{"compound": "I3 Pb1 Rb1(010) slab", "space_group": "No. 62", "system": "9.5 Å slab", "method": "PBEsol", "ionization energy [eV]": 5.73}
{"compound": "Ga1 In2 N6 Sc3(010) slab", "space_group": "No. 12", "system": "14.4 Å slab", "method": "r2SCAN", "ionization energy [eV]": 4.17}
{"compound": "Pt1 S8 Sn1 Zr2", "space_group": "No. 12", "system": "2D slab, 2L", "method": "SCAN", "ionization energy [eV]": 6.78}
{"compound": "InAlO3", "space_group": "R3m", "system": "(11-20) surface, 6.5 Å film", "method": "WC", "ionization energy [eV]": 6.56}